## Co2Fe2Mn (Fmmm)
MEAM (force field) results
shear modulus (Hill average): 70.80 GPa
Young's modulus (Hill average): 188.1 GPa

## SnSi4Ge5 (I-4m2)
GFN1-xTB (tight binding) results
shear modulus (Hill average): 33.88 GPa
Young's modulus (Hill average): 88.18 GPa
elastic constant C11: 126.7 GPa
elastic constant C12: 39.02 GPa
elastic constant C13: 57.08 GPa